| Crystal | Space group | Theory | Remark | Formation energy [eV per atom] |
|---|---|---|---|---|
| SrAlPdGe2 | I-4m2 | PET-MAD-S 1.6 (machine-learned potential) | - | -0.6 |
| SrAl2S2Se2 | Cccm | r2SCAN | - | -1.6 |
| LaPtNiSi | R3m | r2SCAN+rVV10 | - | -0.9 |
| HfTi2O6 | P-31m | r2SCAN | - | -3.5 |
| Rb2VF4 | I4/mmm | WC | doubtful: it includes the strain energy of another functional's geometry | -2.9 |
| KSnAs | R3m | RPA@r2SCAN | - | -0.5 |
| K2CaSn2S4 | C2/m | optB88-vdW | doubtful: it includes the strain energy of another functional's geometry | -1.3 |
| Co2SiGe2 | P-3m1 | LDA | - | -0.2 |
| Ti3Pd5 | P4/mmm | optB86b-vdW | doubtful: it includes the strain energy of another functional's geometry | -0.6 |
| Cs2SnCl3Br | I4mm | PBEsol | - | -1.6 |
| TiAg2 | Cmcm | AM05 | not the ground state; doubtful: it includes the strain energy of another functional's geometry | 0.0 |
| CoAg7 | I4/mmm | MACE-MPA-0 (machine-learned potential) | not the ground state | 0.2 |
| Ga2Al2As3Sb | Cmm2 | HSE06 | - | -0.4 |
| Pb7SnS8 | Fm-3m | PET-OMat-S (machine-learned potential) | - | -0.5 |
| GeZr3O8 | I-42m | r2SCAN | - | -3.3 |
| Ti2Ir2Rh3Pt | Fmmm | PBEsol | - | -0.7 |